DFT results

RPBE//rev-vdW-DF2 run on surface step WCl6* + H* ⟶ WCl5* + HCl* on tetragonal WSi2(112) terminated by Si (remark: this method puts whole depositions too far uphill) finished: energy change of the surface reaction, each species adsorbed on its own = 0.74 eV
harmonic transition-state theory on RPBE//rev-vdW-DF2 run on SiH2I* → SiHI* + H* on the Si-terminated NbSi2(10-12) surface (remark: further bonds break past the saddle) finished: log10 of the site-normalized backward rate constant in s⁻¹ at unit coverages, 300 °C = 9.9
hybrid DFT (HSE06) run on Si2N2O (Cmc21), N on O's site, in its lowest form at each charge (remark: not checked against measurements) finished: V_rel (q = 0) = 2.9 Å^3
DFT (PBEsol) run on an SnS-type monolayer of GeS, at +1% biaxial strain, uniform polarization reversal at fixed lattice (remark: not checked against measurements) finished: polarisation switching barrier = 106.92 meV per 4-atom cell
harmonic transition-state theory on RPBE//rev-vdW-DF2 run on reaction Al(Me-amd)(CH3)2* → Al(Me-amd)(CH3)* + CH3* on Ni(111), Me-amd: N,N'-dimethylacetamidinate (remark: the reactant is unbound in this method, so this means little) finished: log10 k_fwd (s⁻¹) at 200 °C = 10.2, log10 k_fwd (s⁻¹) at 300 °C = 10.6, log10 k_fwd (s⁻¹) at 400 °C = 10.9
HISS run on alpha-quartz SiO2 (P3221), C on O's site, net spin 1 μB at charge +1 and 2 μB at charge 0, in a metastable form at charge +1 (remark: one charge is never the lowest (negative U)) finished: configuration coordinate displacement ΔQ for the +1/0 transition = 2.10 amu^½ Å, largest atomic displacement between the +1 and 0 charge states = 0.21 Å
optB88-vdW//r²SCAN+rVV10 run on amorphous HfO2 with 6.7 OH/nm², reaction SiMe2(nBu)(NMe2) → SiMe2(nBu)* + NMe2* (SiMe2(nBu)(NMe2) = butyl(dimethylamino)dimethylsilane), 1.19 nm² of surface per supercell (remark: not checked against measurements; one patch of a glass that a learned potential made) finished: ΔE_rxn (separated reactants → adsorbed products) = 0.12 eV
rev-vdW-DF2 run on Mg substituting for one Si atom in the outermost atomic layer of Si-terminated IrSi(011), lattice constants ordered b < a < c finished: height h of Mg above the top atoms of the bare surface = 0.49 Å, displacement Δr of Mg from its nominal lattice site = 0.51 Å, minimum Mg–Ir interatomic distance = 2.66 Å, minimum Mg–Si interatomic distance = 2.78 Å, Bader charge of the magnesium atom = 1.40 e, maximum relaxation distance of any host atom = 0.25 Å
harmonic transition-state theory on RPBE//rev-vdW-DF2 run on the reaction CF2O* → CF2* + O* on Ir(111) (remark: the reactant is unbound in this method, so this means little) finished: log10 k_fwd (s⁻¹) at 200 °C = 5.3, log10 k_fwd (s⁻¹) at 300 °C = 6.7, log10 k_fwd (s⁻¹) at 400 °C = 7.7
RPBE on rescaled r²SCAN geometries run on RuAl (ruthenium monoaluminide) (Pm-3m, cubic), freestanding 1.04-nm-thick (100)-oriented thin film, 7 atomic layers thick, Al-terminated top and bottom, top side covered with 5.6 ordered F adatoms per nm² (remark: not checked against measurements) finished: adsorption energy per F atom relative to ½ F2 (negative = bound, no ZPE) = -4.34 eV
DFT (r2SCAN) run on beta-Si3N4 (P63/m), C on Si's site next to P on Si's site, charge +1, Cs symmetry, local vibrational mode: the 5th highest of 5, in a phonon gap (remark: its lab check passed, but had no case like this) finished: harmonic vibrational frequency shift on substituting ¹³C for the defect's ¹²C = -0.6 1/cm
CCSD(T)//ωB97X-D3(BJ) run on the gas-phase dissociation GeH(OMe)2 → GeH(OMe) + OCH3 (remark: not checked against measurements) finished: bond strength (BDE, 0 K) = 2.18 eV